r²SCAN+rVV10 predicts that orthorhombic Pd4PtIn2Al (space group Pbam, no. 55) has a crystal density of 11.57 g/cm^3, a formation energy ΔE_cp relative to the most competing phases of 31 meV atom⁻¹, a cohesive energy of the solid of 4.80 eV/atom and a DOS at the Fermi level of 0.39 per eV per atom.

r2SCAN predicts that tetragonal CsPt4SiTe2 (space group P4/mmm, no. 123) has a crystal density of 10.56 g/cm^3, a formation energy ΔE_cp relative to the most competing phases of 170 meV atom⁻¹, a cohesive energy of the solid of 4.63 eV/atom and a DOS at the Fermi level of 0.48 per eV per atom.

r²SCAN+rVV10 gives monoclinic Na3GeTeSe2 (space group P21/c, no. 14) a crystal density of 3.76 g/cm^3, a formation energy ΔE_cp relative to the most competing phases of 19 meV atom⁻¹ and a cohesive energy of the solid of 3.12 eV/atom.

r2SCAN gives monoclinic Na2HfTeO6 (space group P21/c, no. 14) a crystal density of 6.33 g/cm^3, a formation energy ΔE_cp relative to the most competing phases of -38 meV atom⁻¹ and a cohesive energy of the solid of 5.05 eV/atom.

r²SCAN+rVV10 predicts that rhombohedral MgGa2Te4 (space group R-3m, no. 166) has a crystal density of 5.24 g/cm^3, a formation energy ΔE_cp relative to the most competing phases of 24 meV atom⁻¹ and a cohesive energy of the solid of 3.10 eV/atom.

r²SCAN+rVV10 gives rhombohedral La3BiTe3 (space group R3c, no. 161) a crystal density of 7.32 g/cm^3, a formation energy ΔE_cp relative to the most competing phases of -19 meV atom⁻¹ and a cohesive energy of the solid of 4.99 eV/atom.

r2SCAN predicts that orthorhombic Mo2GeB2 (space group Pmmn, no. 59) has a crystal density of 8.47 g/cm^3, a formation energy ΔE_cp relative to the most competing phases of 191 meV atom⁻¹, a cohesive energy of the solid of 5.72 eV/atom and a DOS at the Fermi level of 0.46 per eV per atom.

r2SCAN predicts that Hf20Nb6N27 (space group Fm-3m) has a crystal density of 12.21 g/cm^3, a formation energy ΔE_cp relative to the most competing phases of 43 meV atom⁻¹, a cohesive energy of the solid of 7.35 eV/atom and a DOS at the Fermi level of 0.30 per eV per atom.

r²SCAN+rVV10 gives orthorhombic CaGa2Te4 (space group Cccm, no. 66) a crystal density of 5.26 g/cm^3, a formation energy ΔE_cp relative to the most competing phases of 22 meV atom⁻¹ and a cohesive energy of the solid of 3.42 eV/atom.

r2SCAN predicts that cubic NaBa2AlO4 (space group P213, no. 198) has a crystal density of 4.89 g/cm^3, a formation energy ΔE_cp relative to the most competing phases of 96 meV atom⁻¹ and a cohesive energy of the solid of 5.21 eV/atom.

r²SCAN+rVV10 gives Be3AlAsTe3 (space group P3m1) a crystal density of 4.69 g/cm^3, a formation energy ΔE_cp relative to the most competing phases of 21 meV atom⁻¹ and a cohesive energy of the solid of 3.72 eV/atom.

r2SCAN predicts that triclinic Zn17Ti15N32 (space group P1, no. 1) has a crystal density of 4.94 g/cm^3, a formation energy ΔE_cp relative to the most competing phases of 45 meV atom⁻¹, a cohesive energy of the solid of 4.84 eV/atom and a DOS at the Fermi level of 0.13 per eV per atom.